First-principles data

r2SCAN+rVV10 predicts that Rb$_2$LiRuBr$_6$ (space group C2/m, no. 12) has a m$_h$* along b of 3.5 mₑ, a hole effective mass m$_h$* at 2° from the (001) normal of 4.6 mₑ and a m* of holes at 2° from the a-axis of 9.7 mₑ. r2SCAN+rVV10 predicts that Rb$_2$NaGaI$_4$ (space group P2/m, no. 10) has an a-axis hole mass m$_h$,a of 1.5 mₑ, a m$_h$* along b of 2.5 mₑ and an effective mass of holes along c* of 13 mₑ.